{"formula": "Ga₄As₃Bi", "sg": "P4̄3m, no. 215", "case": "tin-for-arsenic substitution, substituted fraction x = 1/12", "xc": "HSE06 hybrid DFT", "computed occupied-unoccupied gap [eV]": 0.000}
{"formula": "Ga₇AlAs₂Sb₆", "sg": "Cm, no. 8", "case": "neutral vacancy on the arsenic sublattice (next to 4 Ga), 32-atom host supercell", "xc": "HSE06 hybrid DFT", "computed occupied-unoccupied gap [eV]": 0.000}
{"formula": "ordered Ge₀.₇₅Si₀.₂₅", "sg": "C2/m, no. 12", "case": "aluminum-for-germanium substitution (site 2 of 6), dopant: Al, 4.17%", "xc": "DFT (PBEsol)", "computed occupied-unoccupied gap [eV]": 0.000}
{"formula": "TaAs₂", "sg": "C2/m, no. 12", "case": "neutral tantalum on the arsenic site (8-fold site), 36-atom host supercell", "xc": "r²SCAN+D3(BJ)", "computed occupied-unoccupied gap [eV]": 0.000}